crystal & space group & theory & result \\
\hline
Ba2Eu2Sb2O & #139 & r2SCAN+rVV10 & magnitude of the Eu spin magnetic moment with spin-orbit coupling 6.63 μ_B; total spin mag. moment incl. SO coupling 13.93 μB per formula unit \\
RbPuAu2Sb2 & #164 & r2SCAN+rVV10 & magnitude of the Pu spin magnetic moment with spin-orbit coupling 4.81 μ_B \\
HfCo4Sn6 & I-42m & r2SCAN & magnitude of the Co spin magnetic moment with spin-orbit coupling 0.24 μ_B; total spin mag. moment incl. SO coupling 0.78 μB per formula unit \\
AgMnOTe & #129 & r2SCAN & magnitude of the Mn spin magnetic moment with spin-orbit coupling 3.73 μ_B \\
InGa2UCl8 & #10 & r2SCAN+rVV10 & magnitude of the U spin magnetic moment with spin-orbit coupling 1.02 μ_B \\
Ta2VRh5 & #55 & r2SCAN & magnitude of the V spin magnetic moment with spin-orbit coupling 1.37 μ_B \\
UNi5Ge3 & #62 & r2SCAN & magnitude of the U spin magnetic moment with spin-orbit coupling 1.96 μ_B \\
NaOsBr5 & #15 & r2SCAN+rVV10 & magnitude of the Os spin magnetic moment with spin-orbit coupling 1.09 μ_B \\
In2UBr2Cl4 & #12 & r2SCAN+U & magnitude of the U spin magnetic moment with spin-orbit coupling 1.78 μ_B; total spin mag. moment incl. SO coupling 1.89 μB per formula unit \\
Ba2CuPtO6 & #164 & r2SCAN+U & magnitude of the Cu spin magnetic moment with spin-orbit coupling 0.84 μ_B; total spin mag. moment incl. SO coupling 1.65 μB per formula unit \\
MgMnAu4Al2 & #166 & r2SCAN & magnitude of the Mn spin magnetic moment with spin-orbit coupling 4.08 μ_B \\
ScTiSb & #139 & r2SCAN & magnitude of the Ti spin magnetic moment with spin-orbit coupling 1.08 μ_B \\
K2Li2USe4 & C2/m & r2SCAN+rVV10 & magnitude of the U spin magnetic moment with spin-orbit coupling 1.85 μ_B; total spin mag. moment incl. SO coupling 1.88 μB per formula unit \\
MnPtZn & #189 & r2SCAN & magnitude of the Mn spin magnetic moment with spin-orbit coupling 4.02 μ_B \\
LiAmVF6 & #163 & r2SCAN+U & magnitude of the Am spin magnetic moment with spin-orbit coupling 5.49 μ_B; magnitude of the V spin magnetic moment with spin-orbit coupling 2.09 μ_B; total spin mag. moment incl. SO coupling 8.85 μB per formula unit \\
Rb4MgPu3O12 & Im-3m & r2SCAN & magnitude of the Pu spin magnetic moment with spin-orbit coupling 1.86 μ_B; total spin mag. moment incl. SO coupling 5.65 μB per formula unit \\
CaFeIrSi2 & #119 & r2SCAN & magnitude of the Fe spin magnetic moment with spin-orbit coupling 2.13 μ_B \\
NbRh2Pt6 & C2/m & r2SCAN & magnitude of the Rh spin magnetic moment with spin-orbit coupling 0.00 μ_B; total spin mag. moment incl. SO coupling 0.00 μB per formula unit \\
RaAmO3 & #167 & r2SCAN & magnitude of the Am spin magnetic moment with spin-orbit coupling 4.41 μ_B \\
FrMnAlF6 & #74 & r2SCAN+U & magnitude of the Mn spin magnetic moment with spin-orbit coupling 4.23 μ_B \\
RuPd4Pt15 & #123 & r2SCAN & magnitude of the Ru spin magnetic moment with spin-orbit coupling 1.51 μ_B \\
MnRhSn4 & I422 & r2SCAN & magnitude of the Mn spin magnetic moment with spin-orbit coupling 3.53 μ_B; magnitude of the Rh spin magnetic moment with spin-orbit coupling 0.30 μ_B \\
KNaEuTaO5 & #129 & r2SCAN & magnitude of the Eu spin magnetic moment with spin-orbit coupling 6.00 μ_B \\
Fr2FeTe2 & Ibam & r2SCAN+rVV10 & magnitude of the Fe spin magnetic moment with spin-orbit coupling 3.39 μ_B \\